Calculated properties

Mo(110) surface with a 1/2 ML (2×1) oxygen overlayer in threefold sites, surface Mo atom (bonded to 10 Mo, and to Cl of the adsorbate; 1.2 Å below the adsorbate-free surface's top heavy atom) beside reacted BCl3 (split into BCl2 (on Mo and O) and Cl (on Mo)), 0.89 nm⁻² coverage | r²SCAN on r²SCAN+rVV10 geometries (remark: other products may be lower) | ground-state Bader charge of Mo: 0.15 e | Bader charge on core-ionised Mo, counting the hole's positive charge: -0.28 e
an extra Mo atom in organosilicate glass (SiCOH) with one methyl group to each Si, charge 0, mean over cells | r2SCAN (remark: the glass is a bond-switching model) | Bader charge of molybdenum (Mo) at the beginning of the diffusion hop: 1.02 e | total spin magnetic moment at the initial NEB endpoint: 4 μB | nearest-neighbor distance of Mo in the initial state of migration: 1.74 Å | strain energy of the amorphous host at the initial state of the hop: 5.19 eV
one Mo atom on free-standing monolayer 1H-MoSe2 with a vacancy of one Mo and three of its Se neighbours (cut from the upper face), adsorbed from above | r²SCAN+rVV10 | atoms-in-molecules (AIM) charge on Mo: 0.80 e | Hirshfeld magnetic moment of Mo: 0.00 μB | total magnetic moment: 0 μB | shortest Mo–Se distance d_min: 2.48 Å | nearest-neighbour Mo-Mo distance: 2.64 Å
TiN(111) with a complete O monolayer at the would-be N positions and 1/3 ML of H bound to O, Mo atom (in ClMoO2; bonded to 2 O and Cl, and to O of the surface) of the adsorbed product of the step O-H* + MoO2Cl2 → O-MoO2Cl* + HCl, 1.08 nm⁻² coverage | r²SCAN on r²SCAN+rVV10 geometries (remark: an idealized termination; the product may have lower forms) | ground-state Bader charge of Mo: 2.47 e | Bader charge on core-ionised Mo, counting the hole's positive charge: 2.02 e | extra electrons in the adsorbate's Bader volumes with the core hole relative to the ground state (overestimate of charge transfer): 1.22
OH- and H-passivated Si(100)-2×1 (one of each per dimer, OH lining one side of the row and H the other), Mo atom (in Cl2MoO2; bonded to 2 O and 2 Cl, and to Si of the surface) of reacted MoO2Cl2 (inserted into a surface Si-Si bond), 0.85 nm⁻² coverage | r²SCAN on r²SCAN+rVV10 geometries (remark: other products may be lower; less sure, as electrons probably drifted into a level that the hole pulls down) | Bader charge on core-ionised Mo, counting the hole's positive charge: 1.64 e | extra electrons in the adsorbate's Bader volumes with the core hole relative to the ground state (overestimate of charge transfer): 0.96
interstitially incorporated Mo in amorphous Cu50Ta50, optimized from starting points in the largest free-volume pockets, avg. over sites | r2SCAN (remark: a learned potential made the glass) | atoms-in-molecules (AIM) charge on Mo in its relaxed site: -0.14 e | atomic volume of Mo at its relaxed site from Bader analysis: 16.8 Å³ | on-site magnetic moment of molybdenum in its relaxed configuration: 0.0 μB | shortest Mo–X distance (X = any atom), relaxed geometry: 2.48 Å
monoclinic HfO2(010) between Mo(110) electrodes, Mo atom (bonded to 1 O at 2.07 Å and 9 Mo at 2.57 to 3.18 Å; in the electrode's outer plane) in a stack | r2SCAN (remark: one small model of the interface) | ground-state Bader charge of Mo: 0.28 e
Mo(110)/a-Al2O3/Mo(110) stack with 6.2 extra O atoms per nm², Mo atom (bonded to 3 O at 2.13 to 2.23 Å and 6 Mo at 2.57 to 3.39 Å; in the electrode's outer plane) in a stack | r2SCAN (remark: one small model of the interface; the stack has a lower, rebuilt form) | ground-state Bader charge of Mo: 0.75 e